{"formula": "YAuGe", "sg": "P63mc, no. 186", "xc": "PBEsol", "minimum optical phonon frequency ω_min at the Γ point (imaginary modes negative) [cm⁻¹]": 71.39}
{"formula": "geikielite (MgTiO3)", "case": "-1.2% uniaxial strain along [1-100]", "observed": "unstrained MgTiO3 (geikielite (hexagonal), R-3): refractive index = 2.19 (mean index)", "xc": "r2SCAN", "minimum optical phonon frequency ω_min at the Γ point (imaginary modes negative) [cm⁻¹]": 226.9, "mean clamped-ion dielectric constant": 4.379, "directionally averaged long-wavelength refractive index": 2.093}
{"formula": "PtNi2Al", "sg": "I-4m2, no. 119", "xc": "r2SCAN", "minimum optical phonon frequency ω_min at the Γ point (imaginary modes negative) [cm⁻¹]": -223.4}
{"formula": "Al2PSb", "sg": "C2/m, no. 12", "case": "on the lattice of Ga2PSb", "xc": "PET-OMat-S (machine-learned potential)", "minimum optical phonon frequency ω_min at the Γ point (imaginary modes negative) [cm⁻¹]": 83.87}
{"formula": "CsNO3", "sg": "Pmmn, no. 59", "case": "+2% biaxial strain in the (100) plane, other dimensions held", "observed": "unstrained CsNO3 (hexagonal, P31): refractive index = 1.55", "xc": "SOGGA", "minimum optical phonon frequency ω_min at the Γ point (imaginary modes negative) [cm⁻¹]": 40.12, "mean clamped-ion dielectric constant": 2.486, "directionally averaged long-wavelength refractive index": 1.577}
{"formula": "Ag3PO4", "sg": "P-3m1, no. 164", "case": "+0.5% uniaxial strain along [11-20]", "xc": "HSE06", "minimum optical phonon frequency ω_min at the Γ point (imaginary modes negative) [cm⁻¹]": 24.72}
{"formula": "Pb3SnS4", "sg": "R-3m", "case": "+1.2% biaxial strain in the (0001) plane", "xc": "r2SCAN", "minimum optical phonon frequency ω_min at the Γ point (imaginary modes negative) [cm⁻¹]": -59.60}
{"formula": "CuIn2PS2", "sg": "I-4m2, no. 119", "xc": "WC", "minimum optical phonon frequency ω_min at the Γ point (imaginary modes negative) [cm⁻¹]": 51.73}
{"formula": "GaAlSSe2", "sg": "Cc, no. 9", "case": "-3% biaxial strain in the (001) plane", "xc": "PBEsol", "minimum optical phonon frequency ω_min at the Γ point (imaginary modes negative) [cm⁻¹]": 60.98}
{"formula": "Pb2HfTiO6", "sg": "Imm2, no. 44", "case": "at 12 GPa", "xc": "HISS+SOC", "minimum optical phonon frequency ω_min at the Γ point (imaginary modes negative) [cm⁻¹]": 57.36}
{"formula": "MoNb2W3", "sg": "P4/mmm", "xc": "PBEsol", "minimum optical phonon frequency ω_min at the Γ point (imaginary modes negative) [cm⁻¹]": 90.08}
{"formula": "CsPbBr3", "sg": "R-3c, no. 167", "case": "+3% biaxial strain in the (0001) plane, other dimensions held", "xc": "HSE06", "minimum optical phonon frequency ω_min at the Γ point (imaginary modes negative) [cm⁻¹]": -26.30}